Calculated properties

the reaction MoO(Cp)* → MoO* + (Cp)* on Mo(321) / RPBE//rev-vdW-DF2 / activation energy (E_a) relative to the adsorbed reactant state: 0.30 eV
*CH3CC → *CH2CC + *H over Ru(10-11) / rev-vdW-DF2 (remark: this method missed its lab check) / activation energy (E_a) relative to the adsorbed reactant state: 0.67 eV
Rh(C2H5)(CO)2* → Rh(CO)2* + C2H5* on Rh(111) / rev-vdW-DF2 (remark: this method missed its lab check) / activation energy (E_a) relative to the adsorbed reactant state: 0.43 eV